First-principles data

| compound | symmetry | system | functional | result |
|---|---|---|---|---|
| Mg₆ZnO₇ | R3̄m, #166 | at a pressure of 2 GPa | HSE06 | computed electronic band gap 5.49 eV |
| CsHSe | P1̄, #2 | - | r2SCAN | static dielectric constant 5.9 |
| V5Pt | C2/m | - | r2SCAN | computed electronic band gap 0.00 eV |
| RbCdGaBr6 | P312 | - | DD-RSH-CAM | computed E_g (direct) 5.340 eV |